First-principles data

When SnWO4 [Pmmn] is calculated with r2SCAN, the density is 5.36 g/cm^3, the decomposition energy (negative if stable) is 47 meV/atom and the E_coh per atom is 5.74 eV/atom. When LiTiPd2 [Fm-3m] is calculated with r2SCAN, the density is 7.73 g/cm^3, the decomposition energy (negative if stable) is 25 meV/atom, the E_coh per atom is 4.13 eV/atom and the D(E_F) is 0.77 per eV per atom. We ran r2SCAN on trigonal BaMgBiH (barium magnesium bismuth hydride) [P3m1, #156] and found that its density is 5.74 g/cm^3, its decomposition energy (negative if stable) is -38 meV/atom and its E_coh per atom is 2.89 eV/atom. We ran PBE on tetragonal CaPd₂CuH (calcium palladium copper hydride) [P4/mmm, #123] and found that its density is 7.54 g/cm^3, its decomposition energy (negative if stable) is 159 meV/atom, its E_coh per atom is 3.34 eV/atom and its D(E_F) is 0.20 per eV per atom. When rhombohedral Bi₂ThB₂O₈ [R3̄m, #166] is calculated with r²SCAN+rVV10, the density is 9.25 g/cm^3, the decomposition energy (negative if stable) is 94 meV/atom and the E_coh per atom is 6.06 eV/atom. When PdSeS [P212121] is calculated with r²SCAN+rVV10, the density is 5.86 g/cm^3, the decomposition energy (negative if stable) is 14 meV/atom and the E_coh per atom is 3.73 eV/atom. We ran r2SCAN on orthorhombic Pt-Au-Al compound PtAu₂Al₆ [Immm, #71] and found that its density is 7.78 g/cm^3, its decomposition energy (negative if stable) is -4 meV/atom, its E_coh per atom is 4.44 eV/atom and its D(E_F) is 0.32 per eV per atom. We ran r2SCAN on monoclinic ScTaS₄ (scandium tantalum sulfide) [P2, #3] and found that its density is 4.35 g/cm^3. When rhombohedral LiTlO (lithium thallium oxide) [R3̄m, #166] is calculated with rev-vdW-DF2, the density is 8.01 g/cm^3 and the decomposition energy (negative if stable) is 15 meV/atom. When monoclinic Li₂PoO₃ [C2/m, #12] is calculated with r2SCAN, the density is 6.38 g/cm^3, the decomposition energy (negative if stable) is 137 meV/atom and the E_coh per atom is 3.79 eV/atom. When cubic KSrSb (potassium strontium antimonide) [F4̄3m, #216] is calculated with r2SCAN, the density is 3.22 g/cm^3, the decomposition energy (negative if stable) is 69 meV/atom and the E_coh per atom is 2.65 eV/atom. We ran r2SCAN on rhombohedral RbK₂TbCl₆ (rubidium potassium terbium chloride) [R3, #146] and found that its density is 2.67 g/cm^3 and its decomposition energy (negative if stable) is 20 meV/atom.